Computed values

Crystal	Theory	Added volume ΔV from the dopant [Å³]	E_res after dopant removal [eV]	Magnitude of the volume change remaining once the dopant is removed [Å³]
As_Si in the film at the a-Ti0.50Si0.50/Si interface (wide sample 3, site 6, coordination: 7 Ti, 2 Si)	r²SCAN	2.60	0.0013	0.15
amorphous Ti0.50(Si,Ge)0.50 contact to Si0.5Ge0.5 with Si replaced by As at film site 8 (sample 7, neighbouring atoms 3 Ti, 1 Ge and 1 Si)	r²SCAN	1.54	0.0023	0.48